DFT results

According to DFT-r2SCAN, Sn₂Pb₄S₃Se₃ [Cm, no. 8] (-1.5% equibiaxial strain in (100)) has an energy relative to the unstrained structure of 1.888 meV atom⁻¹ and an average of the two in-plane principal stresses (tension taken as positive) of -0.639 GPa.
At the HSE06+BSE level, ZnCa₄O₅ [I4, no. 79] (+1.5% equibiaxial strain in (001)) shows a real part of the complex refractive index at 589 nm with excitonic effects of 2.064.
At the rigid-ion Morse (force field) level, tetragonal perovskite TiBaO₃ (+3.6% shear, axes [100] and [001]) (remark: doubtful) shows an energy relative to the unstrained structure of 6.783 meV atom⁻¹ and a τ of 4.713 GPa.
At the DFT-HSE06 level, RuBaSbO₆ [P312, no. 149] shows a calculated E_gap of 1.94 eV.
According to vdW-DF3-opt1, Mo₂PrSi₂C [P4/mmm, no. 123] (-0.75% equibiaxial strain in (001)) has a density of states within about 0.2 eV of the Fermi energy of 0.521 states/eV per atom, an energy relative to the unstrained structure of 2.550 meV atom⁻¹ and an average of the two in-plane principal stresses (tension taken as positive) of -3.372 GPa.
At the MACE-MPA-0 (machine-learned potential) level, ErMoO4 [I41/amd] shows a c44 of 27.69 GPa, a Poisson's ratio (Voigt–Reuss–Hill average) of 0.396, a polycrystalline longitudinal sound velocity of 5.074 km s⁻¹, a polycrystalline shear wave velocity of 2.102 km s⁻¹ and a Debye temperature derived from elastic moduli of 289.4 K.
According to DFT-r2SCAN, Cu₂AgCo [Pmm2, no. 25] has a calculated E_gap of 0.00 eV.
At the DFT-r2SCAN level, V₂CuO₆ [P-1, no. 2] (-1% axial strain in the [001] direction) (remark: doubtful) shows an electron effective mass of 3.50 mₑ.
According to DFT-r2SCAN, Ti2CoAl3 [Cmmm] has a total magnetic moment per atom of 0.35 μB/atom.
According to DFT-r2SCAN, In4O3 [I4/mmm] has a density of states within about 0.2 eV of the Fermi energy of 0.280 states/eV per atom.
At the rSCAN level, TiAg₂SSe₂ [Cmc2₁, no. 36] (remark: doubtful: it includes the strain energy of another functional's geometry) shows a formation energy of -0.69 eV per atom.
According to MEAM (force field), Ni₂Fe₃Mn₂ [I4mm, no. 107] (-2% equibiaxial strain in (110)) has an energy relative to the unstrained structure of 4.468 meV atom⁻¹ and an average of the two in-plane principal stresses (tension taken as positive) of -3.251 GPa.
According to MACE-MPA-0 (machine-learned potential), In₂Au₅Pd [Pmm2, no. 25] has a minimum optical phonon frequency ω_min at the Γ point (imaginary modes negative) of 34.77 cm-1.
At the DFT (LDA) level, InCo₇ [Fm-3m, no. 225] shows a spin polarization near the Fermi level of -75.05 % and a largest atomic spin magnetic moment of 1.684 Bohr magnetons.
At the AM05 level, ZnCa₃O [Pm-3m, no. 221] (-1% equibiaxial strain in (110)) shows a density of states within about 0.2 eV of the Fermi energy of 0.664 states/eV per atom, an energy relative to the unstrained structure of 1.582 meV atom⁻¹ and an average of the two in-plane principal stresses (tension taken as positive) of -1.218 GPa.
At the SevenNet-l3i5 (machine-learned potential) level, WCr2PtC [P4/mmm] (-0.5% biaxial strain in the (001) plane) shows a volume of 12.5 A^3/atom.
According to DFT-PBEsol, In₂NiCo₂ [R3m, no. 160] has a total magnetic moment per atom of 0.55 μB/atom.
At the DFT (LDA) level, Pb₂AuPt [P-3m1, no. 164] (remark: without LO-TO splitting) shows a top zone-centre optical mode of 176 cm-1.
According to r2SCAN+rVV10, Ta₂Mo₂S₅Te₃ [P3m1, no. 156] has a D_calc of 7.112 g/cm^3, an average nearest-neighbor distance of 2.522 Å, a lattice parameter along the a axis of 3.381 Å, a unit-cell parameter c of 25.88 Å and a mean distance between the tantalum site and the 6 closest atoms of 2.548 Å.
At the DFT-PBEsol level, Ni₃Pt₄Mo [I4/mmm, no. 139] shows a volume of 13.3 A^3/atom.
At the DFT (LDA) level, CdSn₂O₃ [Pmn2₁, no. 31] (in the Sn₂MgO₃ lattice) shows a reciprocal of the direction-averaged inverse hole effective mass of 0.323 mₑ.
At the DFT-PBEsol level, KYbBr3 [Pm-3m] (-0.75% biaxial strain in the (111) plane) shows a volume of 34.0 A^3/atom.
At the DFT (LDA) level, C23H12F3NO6S4 [P-1] (at 2 GPa) (remark: doubtful: the cell isn't fully relaxed) shows a reciprocal of the direction-averaged inverse hole effective mass of 2.837 mₑ.
According to DFT-r2SCAN, Ni9AuBi2 [P4/mmm] has a density of states within about 0.4 eV of the Fermi energy of 0.880 states/eV per atom, a spin polarization near the Fermi level of -32.30 % and a largest atomic spin magnetic moment of 0.701 Bohr magnetons.